First-principles data

1. Hf7ZrN8 in P-6m2, C substituting for N (site 4 of 4), 12.5% C: RPBE density of states within about 0.4 eV of the Fermi level 0.234 states/eV per atom
2. ZrN in P63/mmc, neutral Zr vacancy, supercell size: 36 atoms: PBE density of states within about 0.4 eV of the Fermi level 0.273 states/eV per atom
3. Ba5Si3 in P4/ncc: r²SCAN (remark: doubtful: the average over energy may be far from the value at the Fermi level itself, and can even change the other way) density of states within about 0.4 eV of the Fermi level 0.490 states/eV per atom
4. GaAlNAs in R3m, neutral N vacancy, 28-atom cell: r2SCAN+rVV10 density of states within about 0.4 eV of the Fermi level 0.131 states/eV per atom
5. Fe3Ga in P4/mmm, Sn substitutional on Ga, doped at 1 in 8, biaxially strained by -0.75% in the (001) plane: PBEsol density of states within about 0.4 eV of the Fermi level 0.631 states/eV per atom, spin polarisation near the Fermi level -29.14 %, net spin moment of the cell 54.98 μB, largest spin moment on one atom 2.342 μB
6. NbZrTi2Si4 in Pm: PBEsol density of states within about 0.4 eV of the Fermi level 0.433 states/eV per atom
7. geversite (PtSb2): PBE density of states within about 0.4 eV of the Fermi level 0.201 states/eV per atom
8. LiAlPI in R3m, Zn substituting for Li, 1 in 7: PBE+D3 density of states within about 0.4 eV of the Fermi level 0.182 states/eV per atom
9. ε-FeSi-type NiSi, neutral Si-on-Ni antisite, supercell size: 32 atoms: PBE density of states within about 0.4 eV of the Fermi level 0.401 states/eV per atom
10. Sn2Ge3Si3 in P1: r²SCAN density of states within about 0.4 eV of the Fermi level 0.039 states/eV per atom
11. CoNi2Si6 in Immm, Zn substitutional on Si (next to 2 Co and 2 Ni), substitution level 1/24: PBEsol density of states within about 0.4 eV of the Fermi level 0.189 states/eV per atom
12. CaIn2 in P63/mmc: PBEsol density of states within about 0.4 eV of the Fermi level 0.205 states/eV per atom
13. C14 TaCo2: PBEsol density of states within about 0.4 eV of the Fermi level 1.422 states/eV per atom
14. TiWAl6 in C2/m: SCAN density of states within about 0.4 eV of the Fermi level 0.266 states/eV per atom
15. PtPdSi in I-4m2, neutral Pd vacancy, supercell size: 24 atoms: AM05 density of states within about 0.4 eV of the Fermi level 0.402 states/eV per atom
16. SnGe4C in P3m1: PBE density of states within about 0.4 eV of the Fermi level 0.201 states/eV per atom
17. WMo2ReS8 in Pmm2, P substitutional on S (next to 1 Mo and 2 W), with 6.25% phosphorus: r2SCAN+D3(BJ) density of states within about 0.4 eV of the Fermi level 0.254 states/eV per atom
18. MnFe6Co in Amm2, neutral Mn vacancy, 32-atom cell: PBEsol density of states within about 0.4 eV of the Fermi level 1.068 states/eV per atom, spin polarisation near the Fermi level 22.75 %, net spin moment of the cell 63.4 μB, largest spin moment on one atom 2.338 μB
19. SnSi5C3Ge3 in Cm, P substitutional on Ge (site 2 of 3), with 16.7% phosphorus: PBE density of states within about 0.4 eV of the Fermi level 0.183 states/eV per atom
20. SnSi3Ge4 in P3m1, neutral Ge vacancy (next to 1 Ge and 3 Sn), 32-atom cell: PBE density of states within about 0.4 eV of the Fermi level 0.201 states/eV per atom
21. TiMoS3Se in P3m1, neutral H interstitial, 24-atom cell: rSCAN (remark: doubtful: the average over energy may be far from the value at the Fermi level itself, and can even change the other way) density of states within about 0.4 eV of the Fermi level 0.184 states/eV per atom
22. Pt3Pd2Ni3Si4 in Pm: PBE density of states within about 0.4 eV of the Fermi level 0.221 states/eV per atom
23. LaAu in Cmcm, biaxially strained by -0.5% in the (001) plane: PBEsol density of states within about 0.4 eV of the Fermi level 0.822 states/eV per atom
24. C15 TiCo2: PBE density of states within about 0.4 eV of the Fermi level 1.405 states/eV per atom